First-principles data

MACE-MPA-0 (machine-learned potential) gives YHgPb (P63mc) (remark: doubtful: it relaxed to a cell whose proportions differ from the given one's by over 8%) a lowest optical phonon at the zone centre (negative if imaginary) of 31.00 cm⁻¹.

DFT (LDA) gives Mn₂CoPtNi₂ (P4mm, tetragonal) a lowest optical phonon at the zone centre (negative if imaginary) of 111.0 cm⁻¹.

hybrid DFT (HSE06) gives Rh3Ni3Cu2Al8 (P4/mmm) a lowest optical phonon at the zone centre (negative if imaginary) of 95.91 cm⁻¹.

PET-OMat-S (machine-learned potential) gives Hf₂TiPd₂Ni₂Sb₄ (Pm, monoclinic) a lowest optical phonon at the zone centre (negative if imaginary) of 34.29 cm⁻¹.

MACE-MPA-0 (machine-learned potential) predicts that TbInS₂ (R3̄m, rhombohedral) has a lowest optical phonon at the zone centre (negative if imaginary) of 34.40 cm⁻¹.

PET-OMat-S (machine-learned potential) gives Nb8Mn (I4/mmm) a lowest optical phonon at the zone centre (negative if imaginary) of 101.0 cm⁻¹.

PET-OMat-S (machine-learned potential) predicts that SrNiPdSi (P6₃mc, hexagonal) has a lowest optical phonon at the zone centre (negative if imaginary) of 40.96 cm⁻¹.

r2SCAN+D3(BJ) predicts that C₃H₅Cl₅NNb (Pna2₁, orthorhombic) has a lowest optical phonon at the zone centre (negative if imaginary) of 19.98 cm⁻¹.

EAM (force field) gives L10 FeNi (P4/mmm, tetragonal) (at a pressure of 4 GPa) a lowest optical phonon at the zone centre (negative if imaginary) of 391.3 cm⁻¹.

PET-OMAD-S+D3(BJ) (machine-learned potential) predicts that CBr4N2S3 (Pna21) has a lowest optical phonon at the zone centre (negative if imaginary) of 33.18 cm⁻¹.

rev-vdW-DF2 gives LiO2I (P42/ncm) a lowest optical phonon at the zone centre (negative if imaginary) of 72.37 cm⁻¹.

rVV10 predicts that C3H3IN2O3 (P21/m) has a lowest optical phonon at the zone centre (negative if imaginary) of 35.40 cm⁻¹.

SevenNet-0 (machine-learned potential) gives LaZnSi₂ (P2₁/m, monoclinic) a lowest optical phonon at the zone centre (negative if imaginary) of -41.64 cm⁻¹.

MACE-MPA-0 (machine-learned potential) predicts that ordered In₀.₅Ga₀.₅P₀.₂₅As₀.₂₅Sb₀.₅ (Amm2, orthorhombic) has a lowest optical phonon at the zone centre (negative if imaginary) of 36.57 cm⁻¹.

MACE-MPA-0 (machine-learned potential) predicts that Y₃Ni₂Zn₃ (P6̄2m, hexagonal) has a lowest optical phonon at the zone centre (negative if imaginary) of 71.65 cm⁻¹.

r2SCAN+rVV10 gives TiCoPtAl (F-43m) a lowest optical phonon at the zone centre (negative if imaginary) of 170.3 cm⁻¹.